Simulation summary

According to HSE06 at r2SCAN's lattice, the B_Ga–Mg_Ga center in gallium mononitride (charge state 0, C1 symmetry) has a mean separation of the defect's boron atom from 2 neighbouring nitrogen atoms of 1.508 Å.